crystal	system	theory	remark	result
amorphous InGaZnO_x (In/Ga/Zn molar ratio 1/1/2)	O atom (of a hydroxyl; neighbours Ga at 2.04 Å (which has 5 O), Zn at 2.12 Å (4 O), Zn at 2.16 Å (4 O); H at 0.969 Å; 0.97 Å from the defect) at interstitial H (charge -1; as a hydroxyl; nearest metals Ga at 2.3 Å, Zn at 2.4 Å, Zn at 2.5 Å, Zn at 2.5 Å and In at 3.1 Å)	LAK ΔSCF on r²SCAN geometries	a learned potential made the glass; it may ionize in a larger cell; metals trap two of the electrons, and in HSE06 such forms are almost never as stable as charge +1; without the cell's charged background, about 0.2 eV higher per unit of positive charge	O 1s chemical shift in binding energy, referenced to the average of all O sites in the defect-free film 2.00 eV
amorphous In-Ga-Zn oxide (In:Ga:Zn = 4:1:1)	O atom (neighbours Zn at 1.93 Å (which has 4 O), In at 2.07 Å (5 O), In at 2.16 Å (5 O); 2.56 Å from the defect) at interstitial H (charge -1; as H on metal; nearest metals In at 1.9 Å, Zn at 2.0 Å, In at 2.0 Å, Ga at 3.2 Å and In at 3.5 Å)	HSE06 ΔSCF on r²SCAN geometries	not checked against measurements; a learned potential made the glass; usually not the lowest form at this charge; without the cell's charged background, about 0.2 eV higher per unit of positive charge	O 1s chemical shift in binding energy, referenced to the average of all O sites in the defect-free film -0.85 eV
(0001) GaN capped with Al2SiO5	O atom (bonded to 3 Al at 1.74 to 1.94 Å; 1.3 Å into the amorphous Al2SiO5 from the interface at the N face (000-1) of GaN) in a stack	r²SCAN ΔSCF on HSE06 geometries	atoms' shifts narrowly missed their lab check; one small model of the interface	O 1s XPS peak shift towards higher binding energy from the average position inside the amorphous Al2SiO5 -0.11 eV
amorphous SiO2 with 4.1 OH groups/nm²	O atom (in a molecule with no bond to the surface; bonded to C; accepting 2 H bonds from O) of intact adsorbed acetic acid, adsorbed at an areal density of 0.69/nm²	r²SCAN ΔSCF on r²SCAN+rVV10 geometries	not checked against measurements; one small patch, and a learned potential made the glass; the surface is metastable, as it has a lower form	O 1s binding energy minus that of O bonded to C in gaseous AcOH 0.16 eV; O 1s XPS shift due to initial-state effects, relative to C-bound O in AcOH vapor 1.20 eV; screening contribution to the O 1s binding energy shift with respect to O bound to C in gaseous AcOH -1.04 eV